an InBi(11-20) slab [No. 194] (film thickness 8.7 Å) was studied in DFT-r2SCAN, where its E_vac − EF equals 4.60 eV.